Computed values

formula; space group; system; theory; remark; ²⁰⁹Bi isotropic hyperfine coupling constant A_iso [MHz]; b for ²⁰⁹Bi (A∥ = a + 2b) [MHz]
diamond cubic Si; Fd-3m; Bi_Si–C_Si center, charge 0, spin 1/2, about C3v symmetry, nucleus: Bi with 1 C at 2.60 Å and 3 Si at 2.65 Å, part of the defect, 2.6 Å from the atom with the most spin; PBEsol on HSE06 geometries; the isotropic part lacks core polarization; 5536; 35.2